Simulation summary

formula	theory	remark	acceptor ionization energy (0/-) [eV]	(0/-) charge transition level below the CBM [eV]	vacuum-referenced (0/-1) charge transition level [eV]	(-/2-) charge transition level above the VBM [eV]	(-/2-) charge transition level below the CBM [eV]	vacuum-referenced (-1/-2) charge transition level [eV]
Re_Hf in free-standing monolayer 1T-HfSe2	HSE	such values missed their lab check	1.16	0.20	-4.97	1.58	-0.22	-4.56